Crystal & Case & Method & Remark & Electronic energy change of the reaction, ΔE [eV] & Free energy change of the reaction at 200 °C, 1 bar of each gas [eV] & Free energy change of the reaction at 300 °C, 1 bar of each gas [eV] & Free energy change of the reaction at 400 °C, 1 bar of each gas [eV] \\
\hline
reaction MoO2F2(g) + 2 NH3(g) → Mo(s) + N2(g) + 2 H2O(g) + 2 HF(g) & - & RPBE//rev-vdW-DF2 & this method missed its lab check, putting depositions too far uphill & 2.33 & 0.96 & 0.70 & 0.44 \\
reaction Ru(CH2CHCHCH2)(CO)3(g) + 2 H2(g) → Ru(s) + 3/2 C2H4(g) + 3 CO(g) + CH4(g) & - & rev-vdW-DF2 & this method missed its lab check, putting depositions too far uphill & 1.53 & -0.33 & -0.73 & -1.12 \\
reaction Ir(MeCp)(cod)(g) + 14 NH3(g) → Ir(s) + 14 HCN(g) + 47/2 H2(g) & cod: 1,5-cyclooctadiene & r2SCAN+rVV10//rev-vdW-DF2 & this method missed its lab check, putting depositions too far uphill & 33.61 & 13.51 & 10.45 & 7.34 \\